Calculations on La6In8GaGe (I4/m) with revPBE (remark: doubtful: it includes the strain energy of another functional's geometry) yield a mixing energy relative to La₃In₄Ge and La₃In₄Ga in the I4/mcm structure of -9.328 meV atom⁻¹.